PBEsol gives Ra2AsI [#166] an elastic stiffness c33 of 34.58 GPa, an elastic stiffness c44 of 15.37 GPa, a ν_H of 0.280, a longitudinal wave velocity of the polycrystalline aggregate of 2.605 km s⁻¹, a polycrystalline shear wave velocity of 1.440 km s⁻¹ and a Debye temperature from elastic constants of 135.4 K.
PBEsol gives Sc2Ir3Ga [P-3m1] an elastic stiffness c33 of 345.2 GPa, an elastic stiffness c44 of 89.90 GPa, a ν_H of 0.296, a longitudinal wave velocity of the polycrystalline aggregate of 4.970 km s⁻¹, a polycrystalline shear wave velocity of 2.675 km s⁻¹ and a Debye temperature from elastic constants of 358.5 K.
PBEsol gives NbCu2Zn3 [P4/mmm] an elastic stiffness c33 of 163.2 GPa, an elastic stiffness c44 of 111.7 GPa, a ν_H of 0.330, a longitudinal wave velocity of the polycrystalline aggregate of 5.069 km s⁻¹, a polycrystalline shear wave velocity of 2.553 km s⁻¹ and a Debye temperature from elastic constants of 359.2 K.
HSE06 predicts that TiIr2In [#139] has an elastic stiffness c33 of 364.1 GPa, an elastic stiffness c44 of 121.8 GPa and a ν_H of 0.296.
HSE06 gives Al4Ti3C6 [#166] an elastic stiffness c33 of 416.7 GPa, an elastic stiffness c44 of 137.2 GPa and a ν_H of 0.227.
PBEsol predicts that Mg2NiAl3 [#194] has an elastic stiffness c33 of 181.5 GPa, an elastic stiffness c44 of 49.00 GPa and a ν_H of 0.257.
PBEsol gives NbAl [#129] an elastic stiffness c33 of 260.1 GPa, an elastic stiffness c44 of 56.89 GPa, a ν_H of 0.311, a longitudinal wave velocity of the polycrystalline aggregate of 5.989 km s⁻¹, a polycrystalline shear wave velocity of 3.138 km s⁻¹ and a Debye temperature from elastic constants of 406.6 K.
PBEsol predicts that Nb2CoAl3 [#194] has an elastic stiffness c33 of 309.2 GPa, an elastic stiffness c44 of 115.2 GPa, a ν_H of 0.232, a longitudinal wave velocity of the polycrystalline aggregate of 7.168 km s⁻¹, a polycrystalline shear wave velocity of 4.232 km s⁻¹ and a Debye temperature from elastic constants of 572.4 K.
r2SCAN gives WPt5 [#155] an elastic stiffness c33 of 449.0 GPa, an elastic stiffness c44 of 67.83 GPa, a ν_H of 0.365, a longitudinal wave velocity of the polycrystalline aggregate of 4.435 km s⁻¹, a polycrystalline shear wave velocity of 2.043 km s⁻¹ and a Debye temperature from elastic constants of 276.3 K.
PBEsol predicts that LaPtGa3 [I4mm] has an elastic stiffness c33 of 151.1 GPa, an elastic stiffness c44 of 44.03 GPa, a ν_H of 0.325, a longitudinal wave velocity of the polycrystalline aggregate of 4.067 km s⁻¹, a polycrystalline shear wave velocity of 2.071 km s⁻¹ and a Debye temperature from elastic constants of 256.1 K.
PBEsol gives Sc3Ru2NiSn3 [#189] an elastic stiffness c33 of 159.0 GPa, an elastic stiffness c44 of 71.74 GPa, a ν_H of 0.318, a longitudinal wave velocity of the polycrystalline aggregate of 5.104 km s⁻¹, a polycrystalline shear wave velocity of 2.639 km s⁻¹ and a Debye temperature from elastic constants of 337.3 K.
r2SCAN predicts that Zr6Al2P [#189] has an elastic stiffness c33 of 159.0 GPa, an elastic stiffness c44 of 78.43 GPa, a ν_H of 0.284, a longitudinal wave velocity of the polycrystalline aggregate of 5.912 km s⁻¹, a polycrystalline shear wave velocity of 3.249 km s⁻¹ and a Debye temperature from elastic constants of 394.2 K.
PBEsol predicts that LaAu2AgAl2 [#164] has an elastic stiffness c33 of 122.5 GPa, an elastic stiffness c44 of 39.05 GPa, a ν_H of 0.315, a longitudinal wave velocity of the polycrystalline aggregate of 4.023 km s⁻¹, a polycrystalline shear wave velocity of 2.089 km s⁻¹ and a Debye temperature from elastic constants of 256.6 K.
PBEsol predicts that Fe7Co [#187] has an elastic stiffness c33 of 655.4 GPa, an elastic stiffness c44 of 172.8 GPa, a ν_H of 0.247, a longitudinal wave velocity of the polycrystalline aggregate of 7.819 km s⁻¹, a polycrystalline shear wave velocity of 4.532 km s⁻¹ and a Debye temperature from elastic constants of 699.3 K.
PBEsol gives LaYBi [#139] an elastic stiffness c33 of 126.6 GPa, an elastic stiffness c44 of 32.90 GPa, a ν_H of 0.239, a longitudinal wave velocity of the polycrystalline aggregate of 3.584 km s⁻¹, a polycrystalline shear wave velocity of 2.099 km s⁻¹ and a Debye temperature from elastic constants of 223.8 K.
PBEsol predicts that IrPt2Sn4 [#166] has an elastic stiffness c33 of 220.8 GPa, an elastic stiffness c44 of 50.76 GPa, a ν_H of 0.352, a longitudinal wave velocity of the polycrystalline aggregate of 3.959 km s⁻¹, a polycrystalline shear wave velocity of 1.891 km s⁻¹ and a Debye temperature from elastic constants of 230.4 K.